third transition state in the aqueous cleavage of the Si-O bond of Si(OH)2F-OH by HF2⁻, 3 further explicit waters, etchant at 1 mol/L, associative path; at this point: Si-O breaks
functional: B3LYP-D4/C-PCM
distance between the central Si and the leaving O: 2.203 angstrom
imaginary frequency magnitude: 146 cm-1

non-crystalline In-Zn oxide of metal composition In:Zn = 1:3, O atom (bonded to 1 In and 3 Zn; 2.74 Å from the defect) at interstitial H (charge +1; as a hydroxyl; nearest metals Zn at 2.5 Å, Zn at 2.5 Å, Zn at 2.6 Å, Zn at 2.6 Å and Zn at 2.6 Å)
functional: HSE06 on r2SCAN geometries
remark: such values missed their lab check; a learned potential made the glass; includes a lasting rearrangement of the glass
¹⁷O C_Q: -3.10 MHz

a 6-atom Zn cluster on bare monoclinic HfO2(-111), unreacted with the surface
functional: HSE06+D3(BJ)//r2SCAN+rVV10
remark: the same calculation in r2SCAN+rVV10 missed its lab check
energy of the heaped or upright form less the flat-lying form: 0.04 eV

amorphous Al2O3 with 7.2 OH per nm², GeH4 adsorbed, 1.11 nm² cell
functional: ωB97M-V//r2SCAN+rVV10
remark: not checked against measurements; includes a surface proton's move; one patch of a glass that a learned potential made; the slab has a lower form
adsorption energy for molecular (undissociated) adsorption, negative if favorable: -0.48 eV

interstitial H near the Si(001)/Si4O5N2 interface, d = 8.2 Å into Si from interface 2, 2-fold Si coordination for q = +1, 1-fold for q = -1
functional: hybrid DFT (HSE06)
remark: one site in one model
spin-only total magnetic moment of the supercell, charge state +1: 0.00 μB
shortest interatomic distance from the H atom to a bonded neighbour, Si, charge state +1: 1.605 angstrom
IAO charge on the hydrogen atom (q = +1): -0.13 e

Zn and Sn co-doped wurtzite GaN (4.17% and 4.17% of cation sites, respectively), single-domain, fully relaxed Ga44Zn2Sn2N48 supercell, one special quasi-random structure
functional: DFT (r2SCAN)
remark: not checked against measurements
piezoelectric tensor element e33: 0.77 C m⁻²
piezoelectric tensor element e31: -0.42 C m⁻²
piezoelectric tensor element e15: -0.29 C m⁻²
effective thin-film piezoelectric coefficient e31,f: -0.61 C m⁻²

P42/nmc-phase HfO2 whose cation sites are 6.25% Sc and whose O sites are 1.56% vacant, the vacancies compensating the dopant, epitaxial constraint: polar phase (111), biaxial strain +2%, orientation of lowest energy for this phase, 1 SQS, Hf30Sc2O63
functional: DFT (PBEsol)
remark: not checked against measurements; the tetragonal cell is distorted, and is tetragonal only on average
short lattice constant of the pseudocubic cell: 5.075 angstrom
intermediate-length cell edge in the pseudocubic setting: 5.078 angstrom
largest pseudocubic lattice parameter: 5.189 angstrom

La-doped HfO2/SiO2 gate stack on Si(001), O atom (bonded to 3 Hf at 2.02 to 2.66 Å; 5.3 Å into the amorphous HfO2 from the SiO2/HfO2 interface nearest the channel's upper face) in a stack
functional: hybrid DFT (HSE06)
remark: one small model of the interface
IAO atomic charge of oxygen in the electronic ground state: -0.81 e

AlN(0001) surface with 75% of the surface Al sites terminated by NH2 and 25% by NH3, band of the Al-N stretch of NH2 bonded to Al (mixed with the motion of the slab's own bonds; wag of NH2 bonded to Al; the lower in wavenumber of 2 such; 11 modes per cell), cell area 1.0 nm²
functional: DFT (PBEsol)
remark: not checked against measurements; the slab has an unscreened polarization field
I_IR per cell (E ⊥ surface): 39 km/mol

hydroxylated α-cristobalite SiO2(101) with 4.9 single silanols per nm², reaction O-SiMe3* + H → O-SiMe2(CH2)* + H2 (hydrogen abstraction by a radical; following O-H* + SiMe3(NMe2) → O-SiMe3* + HNMe2; the grafted Si is bonded to one O of the surface), 1.63 nm² surface cell
functional: ωB97M-V//r2SCAN+rVV10
remark: not checked against measurements
adsorption energy of the reactant before it reacts (negative values mean binding): 0.04 eV
reaction energy ΔE, separated reactants → separated products: -0.04 eV
reaction energy to the adsorbed product state, referenced to the separated reactants, before desorption: -0.07 eV
energy cost of desorbing the gaseous product from the surface: 0.02 eV

CuAu-type InGaAs2, indium antisite on the arsenic site (In_{As}), spin magnetic moments of 1 and 0 μB in charge states +1 and 0, respectively
functional: DD-r2SCAN + one-dimensional multiphonon theory with HSE06 coupling
remark: other routes probably dominate; such values missed their lab check badly, and real capture can be far faster
direct NMP electron capture cross section, 300 K, charge state +1: 5.9e-17 cm²

bixbyite In2O3 (Ia-3), P on In's site, charge +2, on the In site with 6 O at 2.13 to 2.23 Å, atom: In with 6 O at 2.08 to 2.60 Å, 3.8 Å from the defect
functional: DFT (r2SCAN)
ground-state q_Bader(In): 1.91 e
shift in the QTAIM atomic charge of In from its value in the defect-free crystal: -0.02 e

initially bare Ir(111), after adsorbing 3.9 I per nm², reaction HI(g) → I(surface) + 1/2 H2(g), 0.76 nm² cell
functional: RPBE//r2SCAN+rVV10
remark: r2SCAN+rVV10 missed its lab check
mean ΔE_rxn from zero up to this coverage: -1.17 eV

a-Si3N4 with 4.3 NH2/nm² and 4.3 NH/nm², reaction N-H* + Ru(tmm)(CO)3 → N-Ru(CO)3(tmm·H)* (Ru(tmm)(CO)3 = tricarbonyl(trimethylenemethane)ruthenium) at a full inhibitor layer of hexafluoroacetylacetone (enol) (bound by Hhfac + NH2* → C5HO2F6* + NH3; 1.7 per nm²), less one molecule per cell,, surface cell area 1.16 nm², p = 10 Pa
functional: transition-state theory on r2SCAN+rVV10
remark: not checked against measurements; its edge-sharing tetrahedra may be unusually reactive; one patch of a glass that a learned potential made; the product can fall back, so it assumes a further step that takes 1 s; the slab has a lower form; with estimated vibrations
log10 of the net rate per site in s⁻¹ at 150 °C, ignoring competing reactions: -8.9
log10 of the net rate per site in s⁻¹ at 250 °C, ignoring competing reactions: -9.8
log10 of the net rate per site in s⁻¹ at 350 °C, ignoring competing reactions: -10.4

surface reaction Ir(CH2CHCH2)* → Ir(CH2CHCH)* + H* on the Si-terminated IrSi(011) surface (axes b < a < c)
functional: r2SCAN+rVV10//rev-vdW-DF2
remark: the same calculation in rev-vdW-DF2 missed its lab check; the barrier may be too low, as DFT didn't follow the whole path
E_a from the adsorbed reactant: 1.49 eV

decomposition of adsorbed SiICH3 to adsorbed CH3 and adsorbed SiI on the Mo(110) surface
functional: harmonic transition-state theory on r2SCAN+rVV10//rev-vdW-DF2
remark: the same calculation in rev-vdW-DF2 missed its lab check on barriers; only an estimate, as no saddle converged; a reactant or product has no intact minimum
log10 k_b (s⁻¹ per site, unit coverages) at 300 °C: 2.4